First-principles data

| Crystal | Theory | Remark | Result |
|---|---|---|---|
| gas-phase reaction [ZnMe(OH)]2 → 2 ZnMe(OH) | a collision-limit estimate on ωB97M-V//PBE0-D3(BJ) | not checked against measurements | maximum possible log10 k∞ at 200 °C, k∞ in s⁻¹ 2.8 |
| gas-phase reaction Pd(PF3)4 → Pd(PF3)3 + PF3 | a collision-limit estimate on r²SCAN-D4//PBE0-D3(BJ) | not checked against measurements | maximum possible log10 k∞ at 200 °C, k∞ in s⁻¹ 9.3; maximum possible log10 k∞ at 300 °C, k∞ in s⁻¹ 11.1; maximum possible log10 k∞ at 400 °C, k∞ in s⁻¹ 12.5 |